First-principles data

Cu$_8$Ge$_3$ [P2$_1$/m, monoclinic] | r2SCAN+rVV10, harmonic | frequency of the lowest-lying optic mode at the Brillouin-zone centre (r²SCAN, imaginary taken as negative) 46 cm^-1 | max. phonon frequency at q = 0 (r2SCAN, without NAC) 239 cm^-1 | min. cell-doubling phonon freq. (r2SCAN, imaginary as negative) 25 cm^-1 | softest unstable phonon frequency calculated with the r2SCAN functional (negative, or 0 if there is none) 0 cm^-1 | upper limit of the r2SCAN phonon spectrum 239 cm^-1 | first moment of the normalized r2SCAN phonon density of states 147 cm^-1
Ca$_3$EuO$_4$ [R$\bar{3}$m, rhombohedral] | r2SCAN+rVV10 | volume per atom 14.2 Å³ per atom
Cs$_8$In$_2$O$_7$ [P2$_1$/c, monoclinic], neutral vacancy on the oxygen sublattice | DFT-r2SCAN | change in net spin moment caused by a single vacancy 0.00 Bohr magnetons
CrCo [P4/mmm, tetragonal], (101) facet | the study of adsorption in BEEF-vdW (on RPBE's structures) | σ(E$_{ads}$) of COOH from the BEEF-vdW ensemble 0.21 eV | σ$_{BEEF}$-vdW(ΔE$_{ads}$(COOH) − ΔE$_{ads}$(HCOO)) 0.23 eV | σ(E$_{ads}$) of HCOO from the BEEF-vdW ensemble 0.29 eV
Al$_2$SiSe [I$\bar{4}$2d, tetragonal] | DFT-r2SCAN | ρ$_{calc}$ 2.86 g/cc | signed distance to the hull of all other phases (positive above) 71 meV atom⁻¹ | cohesive energy 3.97 eV per atom
alpha-ThSi2-type LaGe2 [I41/amd], (110) surface, sites: 1 | RPA, on RPBE's structures | ΔE_H* (RPA) 0.12 eV
Ag$_2$ZnGeTe$_4$ [I$\bar{4}$2m, tetragonal] | DFT-r2SCAN | net magnetization 0.00 Bohr magnetons per atom
germanium diarsenide [Pbam, orthorhombic] | HSE06+D3 | formation energy from the elements -0.04 eV per atom
SrNi$_7$Ge$_{12}$O$_{32}$ [Cm, monoclinic] | r2SCAN+U | formation energy from the elements -1.73 eV per atom
CdGaSbSe [R3m, rhombohedral] | r2SCAN+rVV10 | incompressibility 54 GPa
ScCuGe [P6$_3$mc, hexagonal] | DFT-r2SCAN | incompressibility 112 GPa
Pd$_2$Pt$_8$Zn [C2/m, monoclinic], interstitial oxygen | DFT-r2SCAN | single-atom oxygen binding energy in the host -0.96 eV | relaxation volume of one O interstitial 11.7 Å3 | net cell magnetic moment change ΔM for one added O atom 0.00 Bohr magnetons